Computed values

an O vacancy holding two H in amorphous In-Ga-Zn oxide (In:Ga:Zn = 10:1:1) (mean over sites) was studied in HISS (remark: a learned potential made the glass; not checked against measurements), where its (0/+2) CTL below the CBM equals -0.69 eV and its position of the +2/0 charge-state transition below the conduction band bottom, once each charge state has taken any downhill hop equals -0.61 eV.

The reaction [C5H14NSi]* + AlMe3 → Me* + [C5H14NSi]AlMe2* (AlMe3 = trimethylaluminium) at a full inhibitor layer of (dimethylamino)trimethylsilane (bound by SiMe3(NMe2) → SiC5H14N* + ½ H2; 2.0 per nm²) on bare W(110) (1.48 nm² cell) was studied in optB88-vdW//r²SCAN+rVV10 (remark: not checked against measurements; from a constrained structure, not a true saddle), where its transition-state energy referenced to the reactants at infinite separation equals -0.45 eV and its activation energy E_a referenced to the adsorbed state equals 0.12 eV.

Within RPBE//rev-vdW-DF2, an adlayer of acac on Rh(211) (1.78 nm² cell, acac: acetylacetonate) (remark: not checked against measurements) is found to have an adsorbate formation energy, averaged over all adsorbates at 0.6/nm², with respect to CH4(g), H2O(g) and H2(g) of 5.85 eV, an adsorbate formation energy, averaged over all adsorbates at 1.1/nm², with respect to CH4(g), H2O(g) and H2(g) of 5.86 eV, an adsorbate formation energy, averaged over all adsorbates at 1.7/nm², with respect to CH4(g), H2O(g) and H2(g) of 5.99 eV, an adsorbate formation energy, averaged over all adsorbates at 2.2/nm², with respect to CH4(g), H2O(g) and H2(g) of 6.06 eV, an adsorbate formation energy, averaged over all adsorbates at 2.8/nm², with respect to CH4(g), H2O(g) and H2(g) of 6.50 eV and an adsorbate formation energy, averaged over all adsorbates at 3.4/nm², with respect to CH4(g), H2O(g) and H2(g) of 6.82 eV.

Within rev-vdW-DF2, CH2C(C)CH* → CH2CC* + CH* on Ru(0001) (remark: not checked against measurements) is found to have a surface reaction energy ΔE, each adsorbate in its own cell of -0.50 eV.

Within r2SCAN, P at an Al site of the [-111] Σ7 (321) symmetric tilt grain boundary in NiAl with the CsCl structure (ground-state solute position, one solute per 0.92 nm² of boundary) is found to have a shortest P-Ni distance from the solute of 2.24 Å, a shortest P-Al distance from the solute of 2.66 Å, a Bader charge of the P solute of -0.82 e and a V_Vor(P solute) of 10.4 Å3.

The reaction O-H* + Hf(NMe2)4 → O-Hf(NMe2)3* + HNMe2 (Hf(NMe2)4 = tetrakis(dimethylamido)hafnium) at a full inhibitor layer of butylphosphonic acid (bound by BuPO3H2 + OH* → PC4H10O3* + H2O; 4.5 per nm²) on hydroxylated m-ZrO2(-111), bridging OH coverage 4.5 nm⁻² (at a gas pressure of 10 Pa, in a 1.33 nm² simulation cell) was studied in transition-state theory on HSE06-D3(BJ)//r²SCAN+rVV10 (remark: not checked against measurements; from a constrained structure, not a true saddle; the reference layer relaxed to a lower form; with estimated vibrations), where its base-10 logarithm of the unimolecular rate constant from the adsorbed state in s⁻¹ at 250 °C equals -101.0.

Within ωB97X-D3(BJ), gaseous POF (name: fluorooxophosphorus) is found to have a Hirshfeld partial charge on phosphorus of 0.45 e, a Hirshfeld partial charge on oxygen of -0.32 e and a Hirshfeld partial charge on fluorine of -0.13 e.

Os4Al13 in C2/m (r2SCAN structure, axes b < c < a) was studied in r²SCAN + Boltzmann transport with a constant relaxation time (remark: this method missed its lab check on Hall coefficients for a constant mean free path; so anisotropic that a polycrystal's value can lie far from the mean), where its ordinary Hall effect (OHE) coefficient averaged over orientations at 295 K (weak field, negative for electrons) equals 8.42 ×10⁻¹⁰ m³/C.

Within ωB97X-D3(BJ), the vapor-phase conversion of MoF6 and Al(C2H5)3 into Mo(C2H5)F5 and Al(C2H5)2F by exchange of ligands is found to have a singlet TS entropy relative to isolated reactants (T = 298 K, p = 1 bar) of -180.3 J/(mol K) and a ZPE contribution to ΔH‡ relative to the separated reactants on the singlet surface of 6.6 kJ/mol.

Within scalar-relativistic r²SCAN, a pair of neutral H and Ta atoms in vacuum (lowest unrestricted SCF solution located) is found to have an expectation value of the S² operator with the atoms 0.7 Å apart of 2.01, an expectation value of the S² operator with the atoms 0.8 Å apart of 2.01, an expectation value of the S² operator with the atoms 0.9 Å apart of 6.00, an expectation value of the S² operator with the atoms 1 Å apart of 6.00, an expectation value of the S² operator with the atoms 1.1 Å apart of 6.01 and an expectation value of the S² operator with the atoms 1.2 Å apart of 6.01.

a Si dangling bond (backed by two Si and one O) with As in place of the Si near the interface of HfO2/SiO2 on Si(001) (0.6 Å into the Si from interface 1, the upper (001) face of Si against SiO2) was studied in HISS (remark: one site in one model; one charge is only metastable; the same calculation in HSE06 missed its lab check), where its thermodynamic transition level ε(0/-1) relative to the Si valence band maximum equals 1.90 eV, its thermodynamic transition level ε(0/-2) relative to the Si valence band maximum equals 1.71 eV and its thermodynamic transition level ε(-1/-2) relative to the Si valence band maximum equals 1.53 eV.

the C2H4 adsorbate on Cu(111) was studied in r²SCAN+rVV10//rev-vdW-DF2 (remark: the same calculation in rev-vdW-DF2 missed its lab check), where its adsorption energy (negative values indicate binding) equals -0.66 eV and its formation energy ΔE_f with respect to gaseous CH4 and H2 equals 1.96 eV.

A vacant aluminum site (Va_Al) in trigonal intermetallic Pt2Al3 in P-3m1, No. 164 was studied in r²SCAN + transition-state theory with r²SCAN vibrations (remark: this method missed its lab check on diffusion in compounds), where its log₁₀ of the defect's own diffusivity parallel to c (cm²/s, not multiplied by defect concentration) at 300 °C equals -12.5.

the gas-phase dissociation AlF3(OMe2)⁻ (in loosely held pieces) → AlF2(OMe2)⁻ (as loosely held pieces) + F was studied in ωB97M-V//ωB97X-D3(BJ) (remark: not checked against measurements; the ion is at best metastable; a dipole-bound anion wouldn't show in this basis), where its dissociation energy (T = 0 K) equals 5.39 eV.

HfCp2Me2 adsorbed on bare Mo(110) (coverage 0.89 per nm², reacted: split into HfC11H13 (on Mo) and CH3 (on Mo), 1 Hf-C and 1 C-H bonds opened and 1 Hf-H bond formed) was studied in r²SCAN+rVV10 (remark: this method missed its lab check; other products may be lower), where its reactive chemisorption energy, gas-phase reference (negative = exothermic) equals -3.74 eV.

Within ωB97M-V//ωB97X-D3(BJ), the gas-phase dissociation TiF4(py) → TiF4 + pyridine (py: pyridine) (remark: not checked against measurements) is found to have a bond dissociation energy (BDE) at 0 K of 0.84 eV.

The reaction O-[C6H15Si]* + Ru(EtCp)2 → O-Ru(EtCp)* + [C6H15Si]EtCp (Ru(EtCp)2 = bis(ethylcyclopentadienyl)ruthenium) at a full inhibitor layer of butyl(dimethylamino)dimethylsilane (bound by SiMe2(nBu)(NMe2) + H* → SiC6H15* + C2H7N; 2.1 per nm²), less one molecule per cell, on OH-terminated amorphous SiO2 (4.1 OH nm⁻²) (1.45 nm² surface unit cell) was studied in optB88-vdW//r²SCAN+rVV10 (remark: not checked against measurements; one patch of a glass that a learned potential made; the slab has a lower form), where its energy of the adsorbed products relative to the separated reactants equals 1.89 eV and its ΔE_rxn (separated reactants → separated products) equals 3.39 eV.

a bilayer of α-In2Se3-type In2S3 (fourfold side up) on α-In2Se3-type In2S3 (fourfold side down) midway between AbBcA BcAaB and AbBcA CaBbC stacking (stacking sequence read from the bottom up, capital letters denote anions) was studied in LDA (remark: not checked against measurements), where its energy relative to AbBcA BcAaB stacking equals 26.42 meV per unit cell and its vdW gap d_vdW (atomic plane to atomic plane) equals 2.919 Å.

Within HSE06 on r²SCAN geometries, an O atom (bonded to 1 In, 1 Ga and 1 Zn; 3.94 Å from the defect) at an O vacancy (charge 0; the missing O was bonded to 1 In, 1 Ga and 1 Zn; nearest metals Ga at 1.4 Å, Zn at 1.5 Å, In at 2.8 Å, Ga at 3.3 Å and Zn at 3.5 Å) in In-Ga-Zn oxide (amorphous, 1:1:4 metal atomic ratio) (remark: such values missed their lab check; a learned potential made the glass) is found to have a ¹⁷O quadrupolar coupling constant C_Q of 5.34 MHz.

the gas-phase reaction TeBr2 + NH3 → TeBr(NH2) + HBr was studied in r²SCAN-D4//PBE0-D3(BJ) (remark: not checked against measurements; the barrier from the reactants' complex may be much higher), where its single-step enthalpy of the transition state relative to separated reactants at 298 K equals 92.5 kJ/mol.

Within HISS, an O dangling bond (backed by one Hf) near the interface of amorphous HfO2 on monolayer WSe2 (1.3 Å into the amorphous HfO2 from interface 1, Fermi level at the VBM of monolayer WSe2, against H2 molecules) (remark: one site in one model; not checked against measurements) is found to have a defect formation energy from the H-passivated site, charge state +1 of 2.82 eV, a defect formation energy from the H-passivated site, charge state 0 of 3.11 eV and a defect formation energy from the H-passivated site, charge state -1 of 3.29 eV.

Within rev-vdW-DF2, the reaction SiHN(CH3)2* → N(CH3)2* + SiH* on Si/Ti-terminated C54-TiSi2(131) (axes a < b < c) (remark: this method missed its lab check) is found to have a forward barrier E_a,fwd, referenced to the adsorbed reactant of 0.27 eV.

Within ωB97X-D3(BJ), gaseous (SiF3)2O⁺ (doublet, cation of: hexafluorodisiloxane) is found to have a shortest silicon–fluorine bond length of 1.539 Å, a longest Si-F bond of 1.546 Å and a Si-O bond distance of 1.779 Å.

A substitutional strontium impurity at the silicon site (Sr_Si) in zinc blende carborundum (+2 charge state with 2 unpaired e⁻, excluding scattering by free carriers) was studied in HSE06 (partly with r²SCAN force constants) + T-matrix and Boltzmann transport (remark: the same calculation in r2SCAN missed its lab check on dopants that give free carriers; the defect's scattering is probably a little low; leaves out scattering by the defect's spin or reorientation; may not be converged in the phonon mesh; rough, as it's largely extrapolated to long waves; from a small supercell, whose images affect the defect strongly), where its κ_L at 300 K with 1 × 10²¹ defects/cm³ equals 50.1 W m⁻¹ K⁻¹.